Computed values

At the HSE06 (partly with r2SCAN force constants) + T-matrix and Boltzmann transport level, indium-site iron (Fe_In) in bixbyite In2O3 (In(S6) site, +1 charge state, 4 unpaired electrons, without free-carrier scattering, defect density 1×10^20 cm^-3) (remark: the same calculation in r2SCAN missed its lab check on dopants that give free carriers; the defect's scattering is probably a little low; leaves out scattering by the defect's spin or reorientation; the change in the bonds probably reaches beyond the atoms calculated) shows a mode-averaged phonon-defect scattering rate at ν = 0.5 THz of 0.023 ns⁻¹, a mode-averaged phonon-defect scattering rate at ν = 1 THz of 0.32 ns⁻¹, a mode-averaged phonon-defect scattering rate at ν = 1.5 THz of 1.5 ns⁻¹, a mode-averaged phonon-defect scattering rate at ν = 2 THz of 4.7 ns⁻¹, a mode-averaged phonon-defect scattering rate at ν = 3 THz of 44 ns⁻¹ and a mode-averaged phonon-defect scattering rate at ν = 4 THz of 67 ns⁻¹.
According to r2SCAN + T-matrix and Boltzmann transport, zinc at an interstitial site (Zn_i) in zinc blende GaAs in F-43m (defect charge +1, spin moment 1 μ_B, 1×10²⁰ defects per cm³, phonon-electron scattering not included) (remark: this method missed its lab check on dopants that give free carriers; the defect's scattering is probably a little low; leaves out scattering by the defect's spin or reorientation) has a mode-averaged phonon-defect scattering rate at ν = 0.5 THz of 0.031 ns⁻¹, a mode-averaged phonon-defect scattering rate at ν = 1 THz of 0.82 ns⁻¹, a mode-averaged phonon-defect scattering rate at ν = 1.5 THz of 19 ns⁻¹, a mode-averaged phonon-defect scattering rate at ν = 2 THz of 71 ns⁻¹, a mode-averaged phonon-defect scattering rate at ν = 3 THz of 34 ns⁻¹ and a mode-averaged phonon-defect scattering rate at ν = 4 THz of 49 ns⁻¹.
According to PBEsol (partly with r2SCAN force constants) + T-matrix and Boltzmann transport, cobalt at an interstitial site (Co_i) in 2H-AlN (1E20 defects/cc, defect charge -1, free-carrier scattering off) (remark: the same calculation in r2SCAN missed its lab check on dopants that give free carriers; the defect's scattering is probably a little low; from a small supercell, whose images affect the defect strongly) has a mode-averaged phonon-defect scattering rate at ν = 2 THz of 1.3 ns⁻¹, a mode-averaged phonon-defect scattering rate at ν = 3 THz of 11 ns⁻¹, a mode-averaged phonon-defect scattering rate at ν = 4 THz of 110 ns⁻¹, a mode-averaged phonon-defect scattering rate at ν = 6 THz of 110 ns⁻¹, a mode-averaged phonon-defect scattering rate at ν = 8 THz of 140 ns⁻¹ and a mode-averaged phonon-defect scattering rate at ν = 12 THz of 150 ns⁻¹.
According to PBEsol (partly with r2SCAN force constants) + T-matrix and Boltzmann transport, a vacancy on the In sublattice of ZnInGaO4 in R3m (ordered host, 1×10²⁰ defects per cm³ in charge state -3, excluding free-carrier scattering) (remark: the same calculation in r2SCAN missed its lab check on dopants that give free carriers; the defect's scattering is probably a little low; the real, disordered material conducts heat much less well; a lower structure may have been missed; this charge state may not be the stable one) has a mode-averaged phonon-defect scattering rate at ν = 1.5 THz of 17 ns⁻¹.
At the PBEsol (partly with r2SCAN force constants) + T-matrix and Boltzmann transport level, gallium-site beryllium (Be_Ga) in beta-Ga2O3 (tetrahedral Ga position, defect charge +1, defect conc. 1E20/cm³, carrier–phonon scattering omitted) (remark: the same calculation in r2SCAN missed its lab check on dopants that give free carriers; the defect's scattering is probably a little low; the longest shear waves are probably too slow) shows a mode-averaged phonon-defect scattering rate at ν = 1 THz of 1.4 ns⁻¹.
At the PBEsol (partly with r2SCAN force constants) + T-matrix and Boltzmann transport level, phosphorus at an interstitial site (P_i) in 3C-SiC (1E20 defects/cc, defect charge +1, free-carrier scattering off) (remark: the same calculation in r2SCAN missed its lab check on dopants that give free carriers; the defect's scattering is probably a little low; from a small supercell, whose images affect the defect strongly) shows a mode-averaged phonon-defect scattering rate at ν = 2 THz of 0.88 ns⁻¹, a mode-averaged phonon-defect scattering rate at ν = 3 THz of 6.6 ns⁻¹, a mode-averaged phonon-defect scattering rate at ν = 4 THz of 46 ns⁻¹, a mode-averaged phonon-defect scattering rate at ν = 6 THz of 330 ns⁻¹, a mode-averaged phonon-defect scattering rate at ν = 8 THz of 210 ns⁻¹ and a mode-averaged phonon-defect scattering rate at ν = 12 THz of 140 ns⁻¹.
At the HSE06 (partly with r2SCAN force constants) + T-matrix and Boltzmann transport level, Ni on Hf's site in monoclinic HfO2 in P21/c (charge -2, 2 unpaired electrons, no free-carrier scattering, 1e20 defects/cm³) (remark: the same calculation in r2SCAN missed its lab check on dopants that give free carriers; the defect's scattering is probably a little low; leaves out scattering by the defect's spin or reorientation; the host's anharmonic force constants fit less well than usual) shows a mode-averaged phonon-defect scattering rate at ν = 1.5 THz of 3.9 ns⁻¹, a mode-averaged phonon-defect scattering rate at ν = 2 THz of 14 ns⁻¹, a mode-averaged phonon-defect scattering rate at ν = 3 THz of 56 ns⁻¹, a mode-averaged phonon-defect scattering rate at ν = 4 THz of 65 ns⁻¹, a mode-averaged phonon-defect scattering rate at ν = 6 THz of 61 ns⁻¹ and a mode-averaged phonon-defect scattering rate at ν = 8 THz of 84 ns⁻¹.
At the HSE06 (partly with r2SCAN force constants) + T-matrix and Boltzmann transport level, tin-site aluminum (Al_Sn) in rutile SnO2 (uncharged, spin moment 1 μ_B per defect, 1e20 defects per cm³) (remark: the same calculation in r2SCAN missed its lab check; leaves out scattering by the defect's spin or reorientation) shows a mode-averaged phonon-defect scattering rate at ν = 1.5 THz of 3.3 ns⁻¹, a mode-averaged phonon-defect scattering rate at ν = 2 THz of 11 ns⁻¹, a mode-averaged phonon-defect scattering rate at ν = 3 THz of 52 ns⁻¹, a mode-averaged phonon-defect scattering rate at ν = 4 THz of 70 ns⁻¹, a mode-averaged phonon-defect scattering rate at ν = 6 THz of 86 ns⁻¹ and a mode-averaged phonon-defect scattering rate at ν = 8 THz of 99 ns⁻¹.